Calculated properties

We ran r²SCAN on HSE06 geometries on Al-site Y complexed with Al-site Zn in wurtzite aluminum nitride (charge 0, spin 1/2, about Cs symmetry, nucleus: N with 2 Al at 1.86 to 1.87 Å, 1 Zn at 2.07 Å and 1 Y at 2.17 Å, with the most spin) (remark: in a test radical the isotropic part was over 25% off the all-electron value) and found that its ¹⁴N isotropic hyperfine coupling constant is 36.5 MHz and its ¹⁴N anisotropic hyperfine constant b (A∥ = a + 2b) is 26.2 MHz.

We ran r2SCAN on an In atom (bonded to 5 O and 1 H; to 6 O without the defect; 2.36 Å from the defect) (the higher in shift of 2 such) at an O vacancy holding two H (charge +2; as one H on metal and a hydroxyl; the missing O was bonded to 2 In and 2 Ga; nearest metals Ga at 1.8 Å, In at 2.4 Å, Ga at 2.4 Å, In at 2.4 Å and Ga at 3.4 Å) in In-Ga-O in the amorphous phase (In:Ga at. ratio 3:1) (remark: not checked against measurements; a learned potential made the glass; without the cell's charged background, about 0.2 eV higher per unit of positive charge; with the core hole its sign may differ) and found that its initial-state ΔBE(In 1s) vs. the In mean in the defect-free film is 0.23 eV and its initial-state In 1s core-level shift (CLS) from the same atom's binding energy in the pristine structure is 0.31 eV.

We ran r²SCAN on HSE06 geometries on N-site C complexed with a vacancy on the B sublattice in zinc blende boron nitride (charge 0, spin 1, about C3v symmetry, nucleus: N with 3 B at 1.53 Å, with the most spin, mean of 3 alike) (remark: in a test radical the isotropic part was over 25% off the all-electron value) and found that its ¹⁴N isotropic hyperfine coupling constant is 30.5 MHz and its ¹⁴N anisotropic hyperfine constant b (A∥ = a + 2b) is 14.6 MHz.

We ran optB86b-vdW on r²SCAN geometries on Be solute in hexagonal niobium nitride [#187] (rich limits from the elemental reference phases or the onset of spontaneous vacancy formation, neglecting secondary compound phases) (remark: not checked against measurements) and found that its equilibrium activation energy for diffusion by the interstitial mechanism, relative to its most stable site (Nb-rich limit) is 4.77 eV and its equilibrium activation energy for diffusion by the interstitial mechanism, relative to its most stable site (N-rich limit) is 6.16 eV.

We ran HSE06 on Ga-site Li complexed with Ga-site Ti in beta-gallium oxide [#12] (lowest formation energy configuration for each q) (remark: not checked against measurements) and found that its donor level (+/0) above E_v is 1.02 eV, its ∂(ε(+1/0) − E_VBM)/∂P is -11 meV/GPa and its ∂(E_CBM − ε(+1/0))/∂P is 58 meV/GPa.

We ran r²SCAN on r²SCAN+rVV10 geometries on 2H-WS₂ (space group P63/mmc) with Ru replacing 4.17% of the W atoms (7.7×10²⁰ cm⁻³) (layered bulk, q = 0 dopants in a periodic supercell, cell fixed at the host r2SCAN+rVV10 lattice, dopant site mm2, spin-orbit coupling not included) (remark: not checked against measurements; another form is close in energy, and other methods may prefer it; the valence band edge is ill-defined) and found that its computed centroid of the lowest in-gap impurity band above the VBM is 0.30 eV, its computed bottom of the lowest dopant-induced band in the gap, with respect to the VBM is 0.22 eV, its computed lowest gap impurity band, upper edge above the VBM is 0.36 eV, its filling fraction of the lowest-lying in-gap impurity band is 100 %, its Ru site-projected fraction of the lowest impurity band in the gap is 22 % and its percentage of the lowest in-gap impurity band on the neighbors of Ru is 13 %.

When a single antimony atom on the (0001) face of cobalt is calculated with transition-state theory on RPBE (remark: the same calculation in r2SCAN+rVV10 missed its lab check on barriers; the prefactor is assumed, and may be tenfold off; only a scale, as the barrier is under 3 kT), the hopping rate per path in the easiest direction at 25 °C is 1.2e+12 s⁻¹, the hopping rate per path in the easiest direction at 100 °C is 2.1e+12 s⁻¹, the hopping rate per path in the easiest direction at 250 °C is 4.3e+12 s⁻¹ and the hopping rate per path in the easiest direction at 400 °C is 6.8e+12 s⁻¹.

When a surface Al atom (bonded to 3 O, and to N of the adsorbate; 0.3 Å above the adsorbate-free surface's top heavy atom) beside intact adsorbed MeNH2 on clean (0001) face of Al₂O₃ in the alpha phase (surface coverage 0.73 nm⁻²) is calculated with r²SCAN ΔSCF on r²SCAN+rVV10 geometries (remark: its calibration, in a metal, may not carry over), the Al 2p3/2 core ionization energy (relative to the vacuum level of the surface with no adsorbate, calibrated using one experimental peak) is 78.29 eV.

When an O atom (neighbours Ga at 1.87 Å (which has 4 O), In at 2.10 Å (5 O), In at 2.21 Å (6 O); 2.52 Å from the defect) at an O vacancy with one H 2.8 Å away (charge -1; as H on metal; the missing O was bonded to 2 In, 1 Ga and 1 Zn; the metals nearest to the vacant site are In at 1.5 Å, In at 2.1 Å, Zn at 2.2 Å, Ga at 2.2 Å and Ga at 3.4 Å) in amorphous In-Ga-Zn oxide (In:Ga:Zn = 3:1:2) is calculated with HSE06 ΔSCF on r²SCAN geometries (remark: not checked against measurements; a learned potential made the glass; metals trap two of the electrons, and in HSE06 such forms are almost never as stable as charge +1; without the cell's charged background, about 0.2 eV higher per unit of positive charge), the O 1s binding energy relative to the average for oxygen in the defect-free film is 0.52 eV.

When an In atom (bonded to 5 O; to 6 O without the defect; 3.70 Å from the defect) at interstitial H (charge +1; as a hydroxyl; nearest metals In at 2.6 Å, In at 2.7 Å, In at 2.7 Å, In at 2.9 Å and In at 2.9 Å) in amorphous In2O3 is calculated with r2SCAN (remark: such values missed their lab check, which had only other elements; a learned potential made the glass), the ¹¹⁵In nuclear quadrupole coupling constant (C_Q) is -155 MHz and the electric-field-gradient (EFG) asymmetry η is 0.51.

When an extra Ni atom in amorphous La2Si2O7 (mean over cells' lowest sites) is calculated with PBEsol on r²SCAN geometries (remark: not checked against measurements; a learned potential made the glass), the donor level (+/0) above E_v is 2.33 eV and the acceptor level (0/-) above E_v is 4.08 eV.

When the reaction NH3* + Cl* → NH2* + HCl* on Al-terminated D023-ZrAl3(110) is calculated with RPBE//rev-vdW-DF2, the activation barrier with respect to the separately adsorbed reactants is 1.54 eV.

Experimentally, ZnS (zinc blende, F-43m) has a defect level above the valence band of 1.2 eV (for Cu, acceptor). We ran HISS on Zn-site Cu in cubic zinc sulfide (M_tot = 1 μ_B at q = 0, M_tot = 0 μ_B at q = -1) (remark: this method missed its lab check) and found that its acceptor level (0/-) above E_v is 1.22 eV and its acceptor level (0/-) below E_c is 2.70 eV.

We ran r2SCAN on a Zn atom (bonded to 5 O; 3.85 Å from the defect) at an O vacancy holding one H (charge +1; as H on metal; the missing O was bonded to 4 In; nearest metals In at 1.9 Å, In at 2.1 Å, In at 2.4 Å, In at 2.6 Å and In at 3.3 Å) in amorphous In-Zn oxide (In:Zn = 2:1) (remark: not checked against measurements; a learned potential made the glass; without the cell's charged background, about 0.2 eV higher per unit of positive charge; with the core hole its sign may differ) and found that its initial-state ΔBE(Zn 1s) vs. the Zn mean in the defect-free film is -0.16 eV and its initial-state Zn 1s core-level shift (CLS) from the same atom's binding energy in the pristine structure is 0.02 eV.

We ran PBEsol on HSE06 geometries on Hf-site Ca complexed with O-site N in monoclinic hafnium oxide (charge -2, spin 1/2, on the O site with 4 Hf at a mean 2.20 Å, about C1 symmetry, nucleus: N with 3 Hf at 2.14 to 2.19 Å and 1 Ca at 2.48 Å, part of the defect and with the most spin) and found that its ¹⁴N isotropic hyperfine coupling constant is 14.5 MHz, its ¹⁴N anisotropic hyperfine constant b (A∥ = a + 2b) is 33.0 MHz, its e²Qq/h (¹⁴N) is 5.45 MHz and its site spin magnetisation (Voronoi-cell integration) is 0.745 electrons.

We ran r2SCAN on an In atom (neighbours O at 2.04, 2.11, 2.22 and 2.23 Å; H at 1.84 Å; nearest metal In at 3.14 Å; 1.84 Å from the defect) at an O vacancy with one H 2.5 Å away (charge -1; as H on metal; the missing O was bonded to 2 In, 1 Ga and 1 Zn; the metals nearest to the vacant site are In at 1.8 Å, In at 1.9 Å, In at 2.7 Å, In at 3.3 Å and Ga at 3.6 Å) in amorphous phase of In-Ga-Zn-O with 5:1:3 cation stoichiometry (remark: not checked against measurements; a learned potential made the glass; it may ionize in a larger cell; metals trap two of the electrons, and in HSE06 such forms are almost never as stable as charge +1; without the cell's charged background, about 0.2 eV higher per unit of positive charge; with the core hole its sign may differ) and found that its initial-state ΔBE(In 1s) vs. the In mean in the defect-free film is 0.17 eV and its initial-state In 1s core-level shift (CLS) from the same atom's binding energy in the pristine structure is 0.31 eV.

When an As dangling bond (backed by one As, one Ga and one In) with added O near the interface of Al₂O₃ on As-terminated In₀.₅Ga₀.₅As(001) (0.9 Å into the In₀.₅Ga₀.₅As from its upper (001) interface with Al₂O₃, arsenic-terminated (interface 1)) is calculated with HSE06 (remark: one site in one model; the passivant doesn't stay bonded at the defect; the defect moves or rebonds away from this site), the net spin moment of the cell at charge -3 is 0.00 μ_B, the shortest bond distance from the O atom, to a neighbouring Al, charge state -3 is 1.776 Å and the partial charge of the oxygen atom from intrinsic atomic orbitals, charge state -3 is -0.91 e.

We ran r²SCAN+rVV10//rev-vdW-DF2 on CH₂CH* → CH₂* + CH* on the Mo/Si-terminated tetragonal MoSi₂(110) surface (remark: the same calculation in rev-vdW-DF2 missed its lab check) and found that its activation energy from the adsorbed reactant is 0.80 eV.

When V interstitial in a-Ru₃₇Ta₃₇N₂₆ (geometry-optimized from the largest cavities, site average) is calculated with RPBE on r²SCAN geometries (remark: not checked against measurements; a learned potential made the glass), the dissolution energy relative to bulk V is -0.10 eV.

When Zr-site Hf complexed with an O interstitial in baddeleyite (zirconia) (charge +1, spin 1/2, about C1 symmetry, nucleus: O with 1 O at 1.37 Å, 2 Zr at 2.19 to 2.30 Å and 1 Hf at 2.36 Å, 1.37 Å from the atom with the most spin) is calculated with r²SCAN on HSE06 geometries (remark: this charge is never the stable one; in a test radical the isotropic part was over 25% off the all-electron value), the isotropic ¹⁷O HFCC is -25.6 MHz and the ¹⁷O anisotropic hfi parameter (A∥ − a)/2 is -31.5 MHz.

When an O atom (bonded to 1 In, 2 Ga and 1 Zn; 2.81 Å from the defect) at interstitial H (charge -1; as H on metal; nearest metals In at 1.8 Å, Zn at 2.1 Å, Ga at 2.7 Å, Zn at 3.1 Å and Ga at 3.5 Å) in amorphous In-Ga-Zn oxide (In:Ga:Zn = 3:2:1) is calculated with r2SCAN (remark: not checked against measurements; a learned potential made the glass; usually not the lowest form at this charge; without the cell's charged background, about 0.2 eV higher per unit of positive charge; with the core hole its sign may differ), the initial-state ΔBE(O 1s) vs. the O mean in the defect-free film is 0.59 eV and the initial-state O 1s core-level shift (CLS) from the same atom's binding energy in the pristine structure is -0.05 eV.

When the reaction RuCl2(CO)3* → RuCl2(CO)2* + CO* on Ru/Si-terminated CsCl-type RuSi(110) precovered with 10.3 H per nm² (slab cell with a surface area of 0.97 nm²) is calculated with harmonic transition-state theory on rev-vdW-DF2 (remark: this method missed its lab check on clean surfaces' barriers; may be too fast, as any rise to the separated fragments isn't counted), the log10 k_f(200 °C) in s⁻¹ is 7.8, the log10 k_f(300 °C) in s⁻¹ is 8.6, the log10 k_f(400 °C) in s⁻¹ is 9.2 and the base-10 logarithm of the reaction probability per incident gas molecule at 300 °C, if not blocked by the layer is 0.0.

When the reactant complex of the gas-phase reaction CoCp(CO) + Si(OOH)(OSiH3)3 → CoH(OOSi(OSiH3)3)Cp(CO) (triplet; second reactant: a molecular model of a hydroperoxide; surface modeled: silica) is calculated with PBE0-D3(BJ)//ωB97X-D3(BJ) (remark: not checked against measurements), the enthalpy relative to the separated reactants at 298 K is -44.7 kJ mol⁻¹.

When BF3 adsorbed on a free monolayer of WSe2 (coverage 0.66 per nm², intact) is calculated with r²SCAN+rVV10, the net QTAIM charge of the adsorbate is -0.05 e and the E_vac(after adsorption) − E_vac(before adsorption) is 0.06 eV.

When the aqueous cleavage of the Si-H bond of SiH2(GeH3)-H (a cluster model of SiGe) by F⁻ with NH4⁺ (3 further explicit waters, etchant at 1 mol/L, its parts already together, associative path) is calculated with LC-ωPBE-D3(BJ)/SMD//B3LYP-D4 (remark: this method missed its lab check; the change with temperature is unreliable), the log10 of the Eyring rate constant per bond (s⁻¹) at 80 °C and 1 M preassociated etchant is -3.2.

We ran r²SCAN+rVV10 on wurtzite GaN with 4.17% Li and 4.17% Ta on the cation sublattice (fully relaxed, single Ga₄₄Li₂Ta₂N₄₈ SQS, single domain) (remark: this method missed its lab check) and found that its piezoelectric tensor component d33 is 3.3 pm/V, its piezoelectric tensor component d31 is -1.6 pm/V, its piezoelectric tensor component d15 is -3.2 pm/V and its effective piezoelectric coefficient d33,f of a clamped film along c is 2.42 pm/V.

We ran HSE06 on r²SCAN geometries on a Zn atom (neighbours O at 1.91, 1.95 and 2.09 Å; H at 1.68 Å; nearest metal In at 3.03 Å; 1.68 Å from the defect) at an O vacancy holding one H (charge 0; as H on metal; the missing O was bonded to 1 In, 1 Ga and 2 Zn; nearest metals Zn at 1.8 Å, Ga at 1.9 Å, Zn at 2.1 Å, In at 2.6 Å and Zn at 3.3 Å) in amorphous phase of In-Ga-Zn-O with 4:2:3 cation stoichiometry (remark: not checked against measurements; a learned potential made the glass; it may ionize in a larger cell; the isotropic part lacks core polarization; this form is never the stable one in HSE06) and found that its a_iso(⁶⁷Zn) is 6.7 MHz, its ⁶⁷Zn hyperfine coupling A_xx (smallest-magnitude principal value) is 4.6 MHz, its intermediate-magnitude principal value of the ⁶⁷Zn hyperfine tensor is 5.6 MHz and its largest-magnitude ⁶⁷Zn A-tensor principal component is 9.8 MHz.

We ran PBEsol ΔSCF on r²SCAN geometries on Si-site C complexed with Si-site Hf in β-silicon nitride [#176] (charge -2, atom: Hf with 5 N at 2.02 to 2.29 Å, part of the defect) (remark: such values missed their lab check, which had only other elements; the frozen core may make Hf's shifts 10 to 20% too large) and found that its ΔE_B(Hf 4f) relative to Hf_Si (q = 0) is -0.23 eV.

We ran r²SCAN+rVV10 on polar orthorhombic (Pca21) HfO2 with Gd on 12.5% of the cation sites and compensating vacancies on 3.12% of the O sites (clamped to the polar phase's (001) plane at +2% biaxial strain, in its own lowest orientation, one quasi-random Hf28Gd4O62 cell) (remark: not checked against measurements) and found that its smallest pseudocubic lattice constant is 5.010 Å, its intermediate edge length of the pseudocubic cell is 5.166 Å and its largest of the three pseudocubic cell lengths is 5.361 Å.

When CH adsorbed on Si-terminated NiSi2(111) precovered with 15.6 Si per nm² (1.15 nm² cell) is calculated with optB88-vdW//rev-vdW-DF2 (remark: the same calculation in rev-vdW-DF2 missed its lab check on clean surfaces; the surface itself rearranges; an adsorbed state may be short-lived), the formation energy relative to CH₄(g) and H₂(g) is 1.91 eV and the change in adsorption energy relative to the clean surface (positive = weaker binding) is 0.11 eV.

We ran LDA on r²SCAN+rVV10 geometries on an unsupported 6-cation-layer Hf₀.₅Zr₀.₅O₂ (101) slab cleaved from the tetragonal P42/nmc phase (indexed on a 3.6 × 3.6 × 5.2 Å cell, Hf and Zr in alternate planes, with 2 H2O taken up on each face, doped with 2 Gd for Hf and 1 O vacancy per 45 Å² cell, dopants in the outermost cation layer at the face with the higher vacuum level before doping) (remark: the same calculation in r2SCAN+rVV10 missed its lab check) and found that its energy change on dopant segregation from the film center (negative if energetically preferred) is -0.251 eV per Gd.

When an unsupported 1.24-nm-thick nanosheet with (100) faces, made of cubic cobalt disilicide [#225] (9 atomic layers thick, Si-terminated top and bottom, top side covered with 7.1 ordered O adatoms per nm², current in the [001] direction at 300 K) is calculated with RPBE on rescaled r²SCAN geometries (remark: not checked against measurements), the ballistic electrical conductance per unit transverse length is 8.80 G₀/nm, the ballistic conductance normalised to cross-sectional area is 0.543 ×10¹⁵ S/m², the bulk-normalized ballistic conductance per area is 0.690, the conductivity relative to bulk at the same constant relaxation time is 0.462, the majority-spin fraction of the ballistic conductance is 52 % and the ballistic conductance normalised by that of the bare film for the same transport direction is 0.588.